DFT results

## MgTiPt<sub>6</sub> intermetallic (P4/mmm, #123), neutral Pt<sub>Mg</sub> center, pure-element reservoirs, 32-atom supercell
r2SCAN meta-GGA results
formation energy: 2.9 eV

## MoNiCu intermetallic (P-6m2, #187), neutral Mo<sub>Cu</sub> center, pure-element reservoirs, 36-atom supercell
r2SCAN meta-GGA results
remark: doubtful
formation energy: 1.5 eV

## Y6VO12 (R-3), neutral Y vacancy, 38-atom cell, from the pure elements
DFT (PBEsol) results
formation energy: 13.1 eV

## YGaI4 (C2/m), neutral Y-on-Ga antisite, 36-atom cell, from the pure elements
N12 results
remark: doubtful: it includes the strain energy of another functional's geometry
formation energy: -0.7 eV

## Y<sub>2</sub>Rh<sub>3</sub>Cu intermetallic (R-3m, #166), neutral V<sub>Rh</sub> center, pure-element reservoirs, 24-atom supercell
DFT (PBEsol) results
formation energy: 2.3 eV

## Bi4SeS2 (R-3m), neutral S-on-Se antisite, 28-atom cell, from the pure elements
vdW-DF-cx results
remark: doubtful: it includes the strain energy of another functional's geometry
formation energy: -0.1 eV

## Li<sub>2</sub>BaSrSb<sub>2</sub> (lithium barium strontium antimonide) (P-3m1, #164), neutral Sr<sub>Li</sub> center, pure-element reservoirs, 24-atom supercell
DFT (PBEsol) results
formation energy: 1.2 eV

## AgTeF<sub>6</sub> (Fm-3m, #225), neutral V<sub>Ag</sub> center, pure-element reservoirs, 32-atom supercell
r²SCAN-L results
remark: doubtful: it includes the strain energy of another functional's geometry
formation energy: 1.1 eV

## SrCa<sub>5</sub>Ag<sub>6</sub> intermetallic (P2/m, #10), neutral Sr<sub>Ca</sub> center (site 2 of 3), pure-element reservoirs, 24-atom supercell
MACE-MPA-0 (machine-learned potential) results
formation energy: 0.1 eV

## Hg<sub>4</sub>CdSe<sub>3</sub>Te<sub>2</sub> (Cm, #8), neutral V<sub>Te</sub> center (next to 2 Cd and 2 Hg), pure-element reservoirs, 30-atom supercell
MS0 results
remark: doubtful: it includes the strain energy of another functional's geometry
formation energy: 1.6 eV

## Sn8Ge2S9Se (P1), neutral S-on-Sn antisite (site 5 of 8), 40-atom cell, from the pure elements
HSE06 hybrid DFT results
remark: doubtful: it includes the strain energy of another functional's geometry
formation energy: 1.6 eV

## PdSi<sub>2</sub>P<sub>3</sub> (Imm2, #44), neutral Si<sub>i</sub> center, pure-element reservoirs, 30-atom supercell
r2SCAN meta-GGA results
formation energy: 2.7 eV

## Fe<sub>2</sub>Pt intermetallic (Pnma, #62), neutral Pt<sub>Fe</sub> center (site 2 of 2), Pt-rich limit, 24-atom supercell
PET-OMat-S (machine-learned potential) results
formation energy: -0.6 eV

## Ca<sub>2</sub>IrSi (calcium iridium silicide) (R3m, #160), neutral V<sub>Si</sub> center, pure-element reservoirs, 28-atom supercell
r2SCAN meta-GGA results
formation energy: 2.4 eV

## TiHfS<sub>2</sub>Se<sub>2</sub> (C2/m, #12), neutral Hf<sub>Ti</sub> center, pure-element reservoirs, 36-atom supercell
HSE06+D3(BJ) results
remark: doubtful: it includes the strain energy of another functional's geometry
formation energy: -0.9 eV

## HfZrSn<sub>2</sub>S<sub>8</sub> (hafnium zirconium tin sulfide) (C2/m, #12), neutral Hf<sub>Sn</sub> center, pure-element reservoirs, 24-atom supercell
optPBE-vdW results
formation energy: -3.9 eV

## LaThPt4Si4 (C2/m), neutral Pt-on-Si antisite (site 2 of 2), 30-atom cell, from the pure elements
HSE06 hybrid DFT results
remark: doubtful: it includes the strain energy of another functional's geometry
formation energy: 0.0 eV

## TiCoAl<sub>5</sub> intermetallic (P4/mmm, #123), neutral Co<sub>Al</sub> center (11-fold site), pure-element reservoirs, 28-atom supercell
MACE-MPA-0 (machine-learned potential) results
formation energy: 0.4 eV

## HfAuAl intermetallic (P-6m2, #187), neutral V<sub>Al</sub> center, pure-element reservoirs, 36-atom supercell
DFT (PBEsol) results
formation energy: 2.6 eV

## In<sub>5</sub>GaN<sub>6</sub> (indium gallium nitride) (P2, #3), neutral V<sub>N</sub> center (next to 4 In), pure-element reservoirs, 24-atom supercell
HSE06 hybrid DFT results
remark: doubtful: it includes the strain energy of another functional's geometry
formation energy: 1.8 eV

## Ga8AsSb7 (P2), neutral Sb-on-Ga antisite (site 2 of 4), 32-atom cell, from the pure elements
DFT-LDA results
remark: doubtful: it includes the strain energy of another functional's geometry
formation energy: 1.7 eV

## W<sub>2</sub>TiVO<sub>8</sub> (tungsten titanium vanadium oxide) (Imm2, #44), neutral Vac<sub>W</sub> center (site 1 of 2), pure-element reservoirs, 36-atom supercell
HSE06 hybrid DFT results
remark: doubtful: it includes the strain energy of another functional's geometry
formation energy: -1.9 eV

## ZrHfCS (R3m, #160), neutral V<sub>Zr</sub> center, pure-element reservoirs, 28-atom supercell
DFT (PBEsol) results
formation energy: 5.2 eV

## HfZrTiPdNi3As4 (P1), neutral Ni vacancy (4-fold site), 33-atom cell, from the pure elements
DFT (PBEsol) results
formation energy: 1.3 eV

## Ga7AlAsSb7 (R3m), neutral Al-on-Ga antisite (site 2 of 7), 48-atom cell, from the pure elements
DFT-LDA results
remark: doubtful: it includes the strain energy of another functional's geometry
formation energy: -0.1 eV

## W2SSe2Te (P3m1), neutral W vacancy (next to 3 Se and 3 Te), 24-atom cell, from the pure elements
r²SCAN+rVV10 results
remark: doubtful: it includes the strain energy of another functional's geometry
formation energy: 3.1 eV

## HfCu<sub>8</sub>In<sub>3</sub> intermetallic (P1, #1), neutral In<sub>Cu</sub> center (site 2 of 4), pure-element reservoirs, 36-atom supercell
HSE06 hybrid DFT results
remark: doubtful: it includes the strain energy of another functional's geometry
formation energy: 1.4 eV

## In<sub>5</sub>Bi<sub>2</sub>Te (indium bismuth telluride) (Fmm2, #42), neutral V<sub>Bi</sub> center, pure-element reservoirs, 32-atom supercell
r2SCAN meta-GGA results
formation energy: 0.6 eV

## Mg<sub>2</sub>CdZn<sub>4</sub>O<sub>7</sub> (magnesium cadmium zinc oxide) (R3m, #160), neutral V<sub>Zn</sub> center (site 1 of 4), pure-element reservoirs, 42-atom supercell
vdW-DF-cx results
remark: doubtful: it includes the strain energy of another functional's geometry
formation energy: 5.8 eV

## Li2PtF6 (P42/mnm), neutral H interstitial, 36-atom cell, from the pure elements
r2SCAN meta-GGA results
remark: doubtful
formation energy: 0.7 eV

## NbMo<sub>5</sub>PtAg intermetallic (Pmm2, #25), neutral Mo<sub>Ag</sub> center, pure-element reservoirs, 32-atom supercell
DFT (PBEsol) results
formation energy: -1.3 eV

## W<sub>2</sub>Ag<sub>2</sub>CuAl<sub>3</sub> intermetallic (P4mm, #99), neutral Cu<sub>W</sub> center (next to 4 Ag and 8 Al), pure-element reservoirs, 32-atom supercell
rMS-RPBEl results
remark: doubtful: it includes the strain energy of another functional's geometry
formation energy: -1.1 eV